Computed values

According to r²SCAN, Ni2Pd9Cu (space group P4/mmm) has an average partial charge on nickel by Bader partitioning of 0.43 e, an average partial charge on palladium by Bader partitioning of -0.13 e and an average partial charge on copper by Bader partitioning of 0.30 e.
According to HSE, iron thioaluminate (FeAl2S4) (space group Fd-3m) has a calculated E_g of 2.34 eV.
According to r2SCAN with HSE06 band edges, the Vac_Nb defect in Sr2NbN3 (space group C2/c) (remark: further charges may be stable) has a (−/3−) CTL above the VBM of 2.75 eV, a (−/3−) CTL below the CBM of 0.61 eV, a (3−/5−) CTL above the VBM of 3.01 eV and a (3−/5−) CTL below the CBM of 0.35 eV.
At the r²SCAN level, YZrAs (space group I4/mmm) shows a principal EFG component V_zz at the Y site of -3.63 ×10²¹ V/m², an Y quadrupolar asymmetry parameter η_Q of 0.00, a principal EFG component V_zz at the Zr site of -2.29 ×10²¹ V/m², a Zr quadrupolar asymmetry parameter η_Q of 0.36, a magnitude of the Zr quadrupole coupling constant of 9.75 MHz and a position of the highest-frequency peak in the zirconium NQR spectrum of 2.85 MHz.
According to r2SCAN with HSE06 band edges, the Hf_Sn defect in pyrite-type stannic oxide (space group Pa-3) (Δμ at the growth limit of lowest defect ΔH_f) (remark: further charges may be stable) has a ΔH_f (E_F = E_VBM + E_g/2) of 0.48 eV.
At the HSE06 + spin-orbit coupling level, SrWON2 (space group P1) shows a σ/τ in the direction of maximum conductivity at zero doping and T = 600 K of 1.8e-05 ×10¹⁸ per Ω m s, an undoped electrical conductivity normalised by relaxation time τ (second principal axis, 600 K) of 1.3e-05 ×10¹⁸ per Ω m s and an undoped electrical conductivity over relaxation time along the third principal axis at 600 K of 6.3e-06 ×10¹⁸ per Ω m s.
At the r2SCAN + spin-orbit coupling level, HgCd3S4 (space group Pmn21) shows an electrical conductivity per relaxation time σ/τ of the undoped material at 600 K of 6.1e-05 ×10¹⁸ per Ω m s.
At the HSE06 + spin-orbit coupling level, p-type carriers in NaCuO (space group I4/mmm) (remark: The holes are so heavy that they may hop rather than move in bands, which the calculation assumes) shows an absolute Seebeck coefficient S(T = 600 K) at doping level N = 1e+18 cm⁻³ of 810 μV/K, an absolute Seebeck coefficient S(T = 600 K) at doping level N = 1e+19 cm⁻³ of 612 μV/K, an absolute Seebeck coefficient S(T = 600 K) at doping level N = 1e+20 cm⁻³ of 414 μV/K and an absolute Seebeck coefficient S(T = 600 K) at doping level N = 1e+21 cm⁻³ of 219 μV/K.
At the r2SCAN with HSE06 band edges level, the Ba_i defect in Ba3Y2O6 (space group I4/mmm) (Δμ at the growth limit of lowest defect ΔH_f) (remark: further charges may be stable) shows a ΔH_f (E_F = E_VBM + E_g/2) of -1.17 eV.
At the HSE06 + spin-orbit coupling level, Li2CeP2 (space group P-3m1) (remark: The electrons are so heavy that they may hop rather than move in bands, which the calculation assumes) shows a Seebeck coefficient at zero doping and 900 K with 1/τ(E) ∝ DOS(E) of 774 μV/K.
According to r2SCAN + spin-orbit coupling, VAuGa (space group P4/nmm) has a local orbital moment on Au for spin quantisation along the c axis of 0.001 μB and an Au orbital moment for magnetization along the a axis of 0.006 μB.
At the r²SCAN level, KZn2(BO3)Br2 (space group R32) (temperature: 300 K) shows an a-axis lattice thermal conductivity of 1.7 W/(m·K), a lattice thermal conductivity along the b axis of 1.7 W/(m·K) and a lattice thermal conductivity along the c axis of 0.84 W/(m·K).
According to r²SCAN, non-crystalline Sb0.22Te0.59Se0.19 has a static relative permittivity of 34.102.
According to r2SCAN + spin-orbit coupling, Tl2TcBr5Cl (space group I4mm) has a local orbital moment on Tc for spin quantisation along the c axis of 0.034 μB and a Tc orbital moment for magnetization along the a axis of 0.016 μB.
According to r2SCAN + spin-orbit coupling, Zr2Co3Ru (space group P63/mmc) has a local orbital moment on Zr for spin quantisation along the c axis of -0.014 μB, a Zr orbital moment for magnetization along the a axis of -0.014 μB and a Ru orbital moment for magnetization along the a axis of -0.001 μB.
According to HSE06 + spin-orbit coupling, electrons as charge carriers in YAg2ScO4 (space group P-3m1) has an absolute Seebeck coefficient S(T = 300 K) at doping level N = 1e+21 cm⁻³ of -30 μV/K.
According to r2SCAN+rVV10, Ba3Ca2Sb3 (space group P63/mcm) has an energy above the convex hull of 64 meV atom⁻¹, an E_coh of 3.62 eV per atom, a mass density of 4.79 g/cm³ and a ΔH_f (incl. SOC) of -1.181 eV per atom.
At the PBE0 level, the Vac_O–H_i complex in rhombohedral perovskite lanthanum aluminum oxide shows a complex binding energy (isolated defects minus complex) for Vac_O (q = +2) + H_i (q = +1) ⇌ (Vac_O–H_i) (q = +3) of -0.13 eV.
According to r²SCAN, LaIrIn4Ga (space group P4/mmm) has a principal EFG component V_zz at the Ir site of 1.65 ×10²¹ V/m² and an Ir quadrupolar asymmetry parameter η_Q of 0.00.
At the r²SCAN level, PtCu5Au6 (space group Immm) shows a principal EFG component V_zz at the Pt site of -4.81 ×10²¹ V/m² and a Pt quadrupolar asymmetry parameter η_Q of 0.20.
At the HSE06 + spin-orbit coupling level, p-type carriers in Ba2CaC6O6N6 (space group R-3) (remark: The holes are so heavy that they may hop rather than move in bands, which the calculation assumes) shows an absolute Seebeck coefficient S(T = 600 K) at doping level N = 1e+18 cm⁻³ of 809 μV/K, an absolute Seebeck coefficient S(T = 600 K) at doping level N = 1e+19 cm⁻³ of 610 μV/K, an absolute Seebeck coefficient S(T = 600 K) at doping level N = 1e+20 cm⁻³ of 412 μV/K and an absolute Seebeck coefficient S(T = 600 K) at doping level N = 1e+21 cm⁻³ of 212 μV/K.
At the r²SCAN level, Ti3VMn2 (space group P4/mmm) shows a net magnetization of 0.33 T and a degree of spin polarisation at the Fermi energy of -51 %.
According to r2SCAN with HSE06 band edges, the H_i defect in barium zinc oxide (BaZnO2) (space group P3121) (Δμ at the growth limit of lowest defect ΔH_f) has a ΔH_f (E_F = E_VBM + E_g/2) of 0.63 eV.
At the r²SCAN level, NiAuZn (space group P21/m) shows a magnitude of the Au quadrupole coupling constant of 117 MHz and a position of the highest-frequency peak in the gold NQR spectrum of 60.2 MHz.